DFT results

A complex of a Hf-for-Zr substitution and a C-for-O substitution in baddeleyite (zirconium dioxide) (charge -1, spin 1/2, on the O site with 4 Zr at a mean 2.21 Å, about C1 symmetry, nucleus: Zr with 6 O at 2.05 to 2.31 Å and 1 C at 2.27 Å, 2.27 Å from the atom with the most spin) was studied in hybrid DFT (HSE06) (remark: this charge is never the stable one), where its quadrupolar coupling constant of ⁹¹Zr equals -22.2 MHz, its asymmetry parameter η equals 0.32, its spin-up minus spin-down electron count in the atom's Voronoi cell equals 0.094 electrons, its site-projected net spin of s character (PAW sphere) equals 0.017 electrons, its p-projected spin magnetization within the atom's PAW sphere equals 0.010 electrons and its atomic d spin population ρd (PAW sphere) equals 0.057 electrons. Y on Zr's site next to a vacancy of O in HfZrO4 (space group Pc) (polar orthorhombic phase, Hf and Zr in alternate (001) planes, charge +2, spin 1/2, on the O site with 1 Hf and 2 Zr at a mean 2.11 Å, about C1 symmetry, nucleus: Zr with 7 O at 2.02 to 2.27 Å, 3.07 Å from the atom with the most spin) was studied in hybrid DFT (HSE06), where its quadrupolar coupling constant of ⁹¹Zr equals -21.7 MHz, its asymmetry parameter η equals 0.64, its spin-up minus spin-down electron count in the atom's Voronoi cell equals -0.007 electrons, its site-projected net spin of s character (PAW sphere) equals -0.001 electrons and its atomic d spin population ρd (PAW sphere) equals -0.005 electrons.